At the a learned potential, on a structure that it relaxed and DFT didn't level, Ca2Ru2Al2B (I4/mmm) (partner: Al(001), face: (0 0 1)) shows a work of adhesion to Al(001) from a machine-learning potential (structure relaxed with the potential, not with DFT) of 1.52 J/m2.
According to r²SCAN+U+rVV10, Li2Ni6O7 (R-3m) has a modulus of elasticity in shear of 102 GPa and a tensile modulus of 258 GPa.
At the r²SCAN+U level, LiSr2CuGa2Te2O12 (P-1) shows a ρ of 5.27 g/cc.
At the r²SCANh level, HfTa7V7WO40 (Cm) shows an average volume per atom of 16 Å^3/atom.
At the HSE level, La2ZnO4 (P42/ncm) shows a calculated min. direct gap of 3.13 eV and a bandgap calculated with spin–orbit coupling (SOC) of 3.14 eV.
At the r²SCAN+rVV10 level, Ba4Sb2Te (Cc) shows a magnetic moment of 0.0 Bohr magnetons per atom.
At the r²SCAN level, fluorite-type CuAl2 (Fm-3m) (elements: metals) shows a lowest energy change on exchanging the positions of two dissimilar atoms of 1.74 eV.
According to RPBE, a (001)-oriented surface of Ti28Au12Si2C21 (P-1) has an E_ads of OH (RPBE) of -0.60 eV, an E_ads of CH3 (RPBE) of 0.36 eV and an E_ads(OH) − E_ads(CH3) (RPBE) of -0.96 eV.
According to r²SCAN, the (0001) surface of Rb2BaSc9Hf6N18 (P-31m) has a workfunction of 2.5 eV.
At the r²SCAN level, TlScGeS4 (P21) shows a ρ of 4.44 g/cc, a decomposition energy (negative if stable) of 50 meV atom⁻¹ and a cohesive energy per atom of 4.17 eV atom⁻¹.
At the derived from HSE06, and from the study of self-trapping (r²SCAN, with the carrier's self-interaction removed), with any spin-orbit correction level, Ba5Al12SnO24 (P3) shows a calculated conduction band minimum relative to the small hole polaron level, with any spin-orbit correction to E_g of 3.17 eV.
According to r²SCAN, PdAuRe2N4 (Pmmm) has a magnetic moment of 0.0 Bohr magnetons per atom.
According to r²SCAN, CaHf4O9 (I-4) has a calculated electronic band gap of 4.8 eV.
According to r²SCAN, a neutral vacancy on the oxygen sublattice in ErY2CuO6 (C2/m) (O-rich regime) has an E_form of 2.6 eV.
According to r²SCAN, ScInS3 (Pnma) has a ρ of 3.31 g/cc, a decomposition energy (negative if stable) of 47 meV atom⁻¹ and a cohesive energy per atom of 4.49 eV atom⁻¹.
At the r²SCAN+rVV10 level, Cu4Hf3S8 (P4332) shows a magnetic moment of 0.0 Bohr magnetons per atom.